Computed values

monoclinic CuCa6N (C2/m) by r2SCAN+rVV10 → calculated band gap 0.0 eV
hexagonal molybdenum dinitride (P63/mmc), substitutional S on the N site (SN), reservoirs: phases into which the host would decompose by r2SCAN with HSE06 band edges → formation energy with Fermi level in mid gap 3.15 eV
monoclinic BiLaBa2O6 (11-1) (C2/m), O-terminated, with 2 Ba beneath, from the bulk band edges by HSE06 hybrid DFT → electron affinity 1.4 eV
orthorhombic hafnium oxide (Pca21), substitutional Sn on the Hf site (SnHf) by r2SCAN with HSE06 band edges (remark: further charges may be stable) → zero phonon line (hole capture at charge -2) 4.16 eV, relaxation energy (hole capture at charge -2) 1.13 eV, mean phonon energy (hole capture at charge -2) 62 meV, lower bound on the Huang Rhys factor (hole capture at charge -2) 18.0, classical barrier to nonradiative capture (hole capture at charge -2) 2.04 eV, emission peak if radiative (hole capture at charge -2) 3.03 eV
triclinic V2CuAg2BaO8 (001) (P-1), terminated by a half-occupied layer of Cu, with O, O, Ag, O, V, O and Ba beneath, from the bulk band edges by HSE06 hybrid DFT → electron affinity 3.5 eV
alpha-calcium hydride, H monovacancy (VH), multiplicity 4, Wyckoff letter c, fractional position 0.36, 0.25, 0.43 by DD-RSH-CAM (remark: further charges may be stable) → transition level above valence band (+1/0) 3.41 eV, transition level below conduction band (+1/0) 1.61 eV, transition level above valence band (0/-1) 4.61 eV, transition level below conduction band (0/-1) 0.41 eV
tetragonal Ga2TeSe4 (100) (I4/m), terminated by 2 Se, with Ga2Te beneath by r2SCAN+rVV10 → filled surface states above valence top 0.11 eV, empty surface states below conduction bottom 0.15 eV, tensile surface stress averaged over directions 0.2 N/m
tetragonal rubidium niobate (P4mm), O monovacancy (VO), multiplicity 2, Wyckoff letter c, fractional position 0.5, 0, 0.6 by DD-RSH-CAM (remark: further charges may be stable) → transition level above valence band (+2/+1) 4.00 eV, transition level below conduction band (+2/+1) 0.61 eV